1. 4H-SiC, Pt dopant on a Si site (Pt_Si), 4H polytype, charge -1, spin 3/2, on the hexagonal site of Si, about C3v symmetry, nucleus: Pt with 4 C at 2.07 to 2.09 Å, part of the defect and with the most spin: r2SCAN on HSE06 geometries (remark: transition-metal guests' couplings missed their lab check; the orbital term is left out, and may be large; in a test radical the isotropic part was over 25% off the all-electron value) axial component (A_∥ − A_iso)/2 of the ¹⁹⁵Pt hyperfine tensor -6.50 MHz
2. amorphous indium-zinc oxide (2:1 In:Zn), O atom (bonded to 4 In at 2.13 to 2.40 Å), melt-quench model no. 7, without defects: r²SCAN (remark: such values missed their lab check; a learned potential made the glass) ¹⁷O quadrupolar coupling constant C_Q 2.11 MHz, quadrupolar asymmetry 0.51
3. tetragonal (P42/nmc) ZrO2:La,H with La at a cation-site fraction of 3.12% and H at an anion-site fraction of 1.56%, fully relaxed, single Zr31LaO63H SQS: LDA (remark: the same calculation in r2SCAN+rVV10 missed its lab check; functionals disagree widely) mean static relative permittivity at constant strain 42.5, smallest principal value of ε_r^S (static) 20.7, intermediate principal value of the clamped static dielectric tensor 51.1, largest principal low-frequency dielectric constant, clamped (fixed strain) 55.7
4. the transition state of the gas-phase silylation In(CH3)3 + Si2Cl6 → In(SiCl3)(CH3)2 + SiCl3CH3, singlet path, step 2 of 2: ωB97X-D3(BJ) absolute value of the imaginary frequency 63 cm⁻¹, indium–chlorine interatomic distance for the additional bond joining the reactants 2.56 angstrom, Mayer bond index of the additional In–Cl bond joining the two reactants 0.45, q_Hirshfeld (first reactant fragment) 0.34 e
5. MgO, Li–Li defect pair (Li_Mg–Li_Mg), charge -1, spin 1/2, about C2v symmetry, nucleus: Mg with 6 O at 2.04 to 2.13 Å, 2.1 Å from the atom with the most spin, mean of 2 alike: DD-PBE0 on HSE06 geometries (remark: HSE06, which gave the structure, may spread the hole too far) Voronoi spin population of the atom 0.001 electrons
6. alpha-Al2O3, Mo dopant on an Al site (Mo_Al), charge 0, spin 3/2, about C3 symmetry, nucleus: O with 3 Al at 1.82 to 1.97 Å and 1 Mo at 2.03 Å, 2.03 Å from the atom with the most spin, mean of 3 alike: HSE isotropic hyperfine parameter a for ¹⁷O -0.33 MHz, ¹⁷O anisotropic HFCC A_aniso (A∥ = A_iso + 2A_aniso) 2.11 MHz, ¹⁷O quadrupole coupling constant 2.19 MHz, η_EFG 0.49, Voronoi spin population of the atom 0.103 electrons, integrated p spin density inside the atomic PAW sphere 0.031 electrons
7. Si(100)-(2×1):H with one H per dimer atom, etch step (*Si)2(*SiH)Si• + BCl3(g) → (*Si)2(*SiH)SiCl + BCl2(g) (the dangling bond taking Cl from BCl3), 1.18 nm² supercell: transition-state theory on HSE06-D3(BJ)//r2SCAN+rVV10 with a ωB97M-V cluster correction (remark: r2SCAN+rVV10 missed its lab check on barriers; semilocal DFT tends to lower or remove radicals' barriers; the products lie above the transition state) log10 of the reaction rate per free site in s⁻¹ from the gas phase at 1 Torr and 25 °C -11.2, log10 of the reaction rate per free site in s⁻¹ from the gas phase at 1 Torr and 250 °C -5.4, log10 of the reaction rate per free site in s⁻¹ from the gas phase at 1 Torr and 600 °C -2.1, log10 of the elementary-step rate constant in s⁻¹ from the adsorbed state at T = 25 °C -7.1, log10 of the elementary-step rate constant in s⁻¹ from the adsorbed state at T = 250 °C 1.6, log10 of the elementary-step rate constant in s⁻¹ from the adsorbed state at T = 600 °C 6.3
8. TiSi2 in Fddd, #70, unsupported (001) film with a thickness of 2.98 nm, made, a < b < c, 14 atomic layers thick, ordered N adlayer on the top surface at 5.1 atoms/nm²: RPBE on rescaled r2SCAN geometries (remark: not checked against measurements) adsorption energy per N atom relative to ½ N2 (negative = bound, no ZPE) -1.03 eV
9. C on Ga's site with added H near the interface of Al2O3 on GaN(0001), 3.3 Å into the GaN from interface 1, the Ga face, (0001), of GaN against Al2O3: r²SCAN (remark: one site in one model; a metastable level in HSE06; the passivant doesn't stay bonded at the defect; includes a wider rearrangement of the stack; involves a charge at which the stack's own anions bond to each other; the same calculation in HSE06 missed its lab check) thermodynamic charge-state transition energy (+4/+3) from the valence band top of GaN 1.06 eV
10. initially unpassivated gold (100) surface with sulfur adsorbed to an areal density of 3.0 atoms/nm², reaction S(g) → S(surface), surface unit cell of 1.34 nm²: rev-vdW-DF2//r2SCAN+rVV10 (remark: r2SCAN+rVV10 missed its lab check) mean energy of reaction for building up this coverage from zero -3.84 eV
11. ordered In0.25Al0.75As in P-43m, #215, Ni dopant on an In site (Ni_In), ordered alloy: HSE (remark: less sure for a partly filled d or f shell; this method missed its lab check) charge-state transition level (0/-) referenced to the VBM 0.41 eV, charge-state transition level (0/-) under the CBM 1.74 eV, charge-state transition level (-/2-) referenced to the VBM 1.71 eV, charge-state transition level (-/2-) under the CBM 0.45 eV
12. HF2⁻-induced Ge–O bond breaking in the oxidized-SiGe model compound Ge(OH)3-OSiH3 in water, 2 additional explicit H₂O, etchant at 1 mol L⁻¹, associative reaction path: r2SCAN-D4/SMD//B3LYP-D4 (remark: this method missed its lab check) overall free-energy barrier ΔG‡ (25 °C, largest climb from the reactants or any earlier minimum) 32.1 kJ mol⁻¹, log10 of the Eyring rate constant per bond (s⁻¹) at 25 °C and 1 M etchant 7.2
13. Si0.5Ge0.5(001)/SiO2 interface with Si0.5Ge0.5 pseudomorphically strained to Si, Si dangling bond (backed by two Si and one Ge, a model of the Pb1 centre) near the interface, 1.0 Å into the Si0.5Ge0.5 from interface 1, total charge 0, reaction: Si• + HF → Si-F + H: HISS + transition-state theory with a kT/h prefactor (remark: one path at one site in one model; a route with other bond changes is lower; the released atom ends up bonded, not free; not checked against measurements) log10(k_f/s⁻¹) with zero-point energy correction at 125 °C -10.0, log10(k_f/s⁻¹) with zero-point energy correction at 400 °C -0.4, log10 of the ZPE-corrected reverse rate constant in s⁻¹ at 125 °C -7.0, log10 of the ZPE-corrected reverse rate constant in s⁻¹ at 400 °C 1.4
14. hexagonal La2O3 in P-3m1, F on O's site next to Hf on La's site, charge -1, spin 1/2, on the O site with 6 La at a mean 2.73 Å, about C1 symmetry, nucleus: La with 7 O at 2.39 to 2.99 Å, 3.75 Å from the atom with the most spin: r2SCAN on HSE06 geometries (remark: the cell is far too small for this state) Voronoi spin population of the atom 0.114 electrons
15. β-Si3N4(0001) with 6.0 × 10¹⁴ NH2/cm² and 6.0 × 10¹⁴ NH/cm², etch step (*N)2(*NH)Si(OCH3) + HF(g) → (*N)2SiF(OCH3)···*NH2 (HF adding across the Si-N back bond (to *NH)), 1.50 nm² supercell: RPBE//r2SCAN+rVV10 (remark: r2SCAN+rVV10 missed its lab check on barriers) intrinsic activation barrier (referenced to the adsorbed reactants) 1.68 eV
16. amorphous In-Ga oxide (In:Ga = 2:1), In atom (bonded to 6 O; 3.15 Å from the defect) at interstitial H (charge +1; as a hydroxyl; nearest metals Ga at 2.6 Å, In at 2.7 Å, In at 2.8 Å, In at 2.8 Å and Ga at 3.1 Å): HSE06 on r2SCAN geometries (remark: such values missed their lab check, which had only other elements; a learned potential made the glass) ¹¹⁵In quadrupolar coupling constant C_Q 230 MHz
17. Nb_2 on clean GaAs(110), no reaction with the surface: r2SCAN+rVV10 (remark: this method missed its lab check; an atom lies within the surface; rests on an intact structure that is metastable against reacting with the surface) ΔE(upright or heaped − flat-lying) -0.27 eV
18. non-crystalline Al3O3N, reaction Al-O + HBr → Al-Br + H-O of one molecule with one Al-O bond, single bond of length 1.74 Å chosen for a low saddle-point energy, nearest neighbours 2 O and 2 N for the attacked Al and 3 Al for the leaving O, angles to the bond at the latter 90° and 124°: PBE0-D3(BJ) on r2SCAN+rVV10 geometries (remark: the same calculation in r2SCAN+rVV10 missed its lab check on reaction energies; a learned potential made the glass; other bonds change too; the search is unsure in glasses with a metal; the molecule falls apart with no barrier; the attacked bond doesn't fully break) energy of the product minus that of the free molecule plus the empty glass 0.69 eV
19. pristine Rh(111) slab, band of the antisymmetric N-H stretch of NH2 bonded to N and Rh (one mode per cell) at the reacting site after the step N2H4 → NHNH2* + H* (N2H4 dissociates at a bond to H), 1.0 nm² supercell: rev-vdW-DF2 (remark: the product may have lower forms) average length of the stretching bonds 1.030 angstrom
20. the reaction SiH3CH3* → CH3* + SiH3* on Si-terminated tetragonal MoSi2(112) precovered with 6.5 Br per nm², 1.24 nm² cell: rev-vdW-DF2 (remark: this method missed its lab check on clean surfaces' barriers; the surface itself rearranges; the layer has a lower arrangement that the search missed; the layer rearranges into a higher form than its reference, and a lower one may exist) forward activation barrier from the adsorbed reactant 2.37 eV
21. ferroelectric orthorhombic HfO2, La–F defect pair (La_Hf–F_O), charge -1, spin 1/2, on the O site with 3 Hf at a mean 2.10 Å, about C1 symmetry, nucleus: O with 3 Hf at 2.08 to 2.17 Å and 1 La at 2.77 Å, 2.17 Å from the atom with the most spin: PBEsol on HSE06 geometries (remark: this charge is never the stable one; the electron may be partly the host's own) isotropic hyperfine parameter a for ¹⁷O -9.52 MHz, ¹⁷O anisotropic HFCC A_aniso (A∥ = A_iso + 2A_aniso) -5.01 MHz, ¹⁷O quadrupole coupling constant 1.26 MHz, Voronoi spin population of the atom 0.066 electrons
22. amorphous SiO2 layer between (001)-oriented TiN electrodes with an additional 1.7 oxygen atoms per square nanometre, O atom (bonded to 1 Si at 1.62 Å, 1 Al at 1.82 Å and 1 Ti at 2.23 Å; bonded to the added Al; 2.2 Å into the amorphous SiO2 from the electrode's outer plane) at Al on N's site (2.0 Å into the amorphous SiO2 from the electrode's outer plane) in a stack: PBEsol ΔSCF on r2SCAN geometries (remark: atoms' shifts narrowly missed their lab check; one small model of the interface; atoms move off their sites) O 1s core-level shift relative to the same atom in the defect-free structure 1.13 eV, initial-state term of ΔE_B(O 1s) relative to the same atom in the defect-free model 0.88 eV, contribution of final-state screening to the oxygen 1s XPS shift compared with the same atom without the defect 0.25 eV
23. bare Ge(100), with buckled dimers (p(2×2)), band of the Mo-O stretch of O bonded to Ge and Mo (one mode per cell) at the reacting site before the step MoO2Cl* → MoO2* + Cl* (earlier: MoO2Cl2 dissociates at its bond to Cl), 1.3 nm² cell: GGA-PBEsol (remark: not checked against measurements; rough, from few k-points) in-plane IR intensity per cell (x + y) 390 km/mol
24. amorphous Ga-Zn oxide (Ga:Zn = 2:1), O atom (bonded to 1 Ga and 3 Zn; 3.98 Å from the defect) at interstitial H (charge +1; as a hydroxyl; nearest metals Zn at 2.4 Å, Ga at 2.4 Å, Ga at 2.6 Å, Zn at 2.6 Å and Ga at 2.8 Å): LAK on r2SCAN geometries (remark: such values missed their lab check; a learned potential made the glass; includes a lasting rearrangement of the glass) ¹⁷O quadrupolar coupling constant C_Q -1.27 MHz
25. amorphous In2O3 (a-In2O3), O atom (bonded to 4 In; 3.28 Å from the defect) at interstitial H (charge -1; as a hydroxyl; nearest metals In at 2.6 Å, In at 2.7 Å, In at 2.9 Å, In at 3.2 Å and In at 3.2 Å): r²SCAN (remark: such values missed their lab check; a learned potential made the glass; metals trap two of the electrons, and in HSE06 such forms are almost never as stable as charge +1; includes a lasting rearrangement of the glass) ¹⁷O quadrupolar coupling constant C_Q 2.12 MHz, quadrupolar asymmetry 0.03
26. Pd2Si in P-62m, #189, Li diffusing by the vacancy mechanism, replacing palladium, with a palladium-site vacancy as its partner: RPBE on r2SCAN geometries (remark: not checked against measurements; the whole cell distorts, so it may depend on the cell's size; activation energies built on it missed their lab check) E_m in the (001) plane 1.05 eV, upper-bound activation energy for migration in three dimensions 1.27 eV, maximum saddle-point energy of the dopant-moving jumps, with the lowest dopant–vacancy pair as zero 0.53 eV
27. Ru2Al3 in I4/mmm, #139, freestanding NW (wire axis ∥ [100], D = 1.34 nm), Al19Ru13 per period, 32 atoms in total: RPBE on rescaled r2SCAN geometries (remark: this method missed its lab check on elements' work functions) work function 4.18 eV
28. amorphous InGaZnO4 quenched at 270 K/ps, O atom (neighbours Ga at 1.84 Å (which has 4 O), Zn at 2.02 Å (4 O), In at 2.03 Å (4 O); 3.01 Å from the defect) at an O vacancy (charge 0; the missing O was bonded to 1 In and 2 Zn; nearest metals Zn at 1.7 Å, Zn at 1.7 Å, In at 2.5 Å, Ga at 3.6 Å and Zn at 3.6 Å), 1 eV broadening, energies calibrated against the measured ZnO peak: r2SCAN with a full core hole (remark: such values missed their lab check; a learned potential made the glass) O K-edge onset energy (σ = 0.25 Mb) 530.93 eV, absorption-weighted mean photon energy ⟨E⟩ at the O K edge from 528 to 548 eV 538.68 eV, oxygen K-edge absorption peak energy (1st of 5 peaks) 531.4 eV, O K-edge XAS peak position (peak 2 of 5) 534.8 eV, photon energy at the 3rd of 5 O K-edge absorption maxima 539.3 eV, location of the 4th of 5 maxima in the O K-edge absorption cross-section 543.9 eV
29. vacant O site near the boundary between non-crystalline HfO2 and non-crystalline InGaZnO4, 0.8 angstroms inside the InGaZnO4 (amorphous) from interface 1: HISS (remark: one site in one model; one charge is only metastable; a nearby site is lower; a lower state of another sort isn't counted; includes a wider rearrangement of the stack; a lower structure may be missing; the same calculation in HSE06 missed its lab check) E(+2/+1) − E_V, with E_V of amorphous InGaZnO4 5.60 eV
30. gas-phase abstraction MoH2(EtCp)2 + OH → MoH(EtCp)2 + H2O: ωB97X-D3(BJ) partial atomic charge (Hirshfeld) on Mo in product 1 0.36 e, O-H distance (new bond, second product) 0.96 angstrom, Mayer bond order of the new O-H bond in the second product 1.00, Hirshfeld charge of the oxygen atom in the second product -0.33 e
31. pristine Ru(0001) slab, band of the skeletal bend at Ru bonded to C and 9 Ru (mixed with the skeletal bend at CH2 bonded to C and three Ru; antisymmetric Ru-C stretch of CH2 bonded to C and three Ru; 2 modes per cell) at the reacting site after the step ZnEt* → Zn* + Et* (earlier: ZnEt2 dissociates at its bond to Et), 1.0 nm² supercell: GGA-PBEsol (remark: not checked against measurements; the product may have lower forms) IR intensity per cell from the dynamic dipole normal to the surface 0.0 km/mol
32. RuSi in Pm-3m, #221, stretched along [100] with all other stress components relaxed to a constant 4 GPa hydrostatic pressure, stress and strain in excess of their hydrostatic values: r²SCAN (remark: past the first instability in r2SCAN) shortest interatomic distance d(Ru–Ru) at the highest stress for pairs that were neighbours before straining 2.82 angstrom, longest Ru–Ru bond length at peak stress (bonds as defined in the unstrained crystal) 3.22 angstrom, shortest interatomic distance d(Si–Si) at the highest stress for pairs that were neighbours before straining 2.82 angstrom, longest Si–Si bond length at peak stress (bonds as defined in the unstrained crystal) 3.22 angstrom, smallest ruthenium–silicon separation at maximum stress between atoms that were neighbours at zero strain 2.56 angstrom, maximum Ru–Si bond length at peak stress (bonds as defined in the unstrained crystal) 2.56 angstrom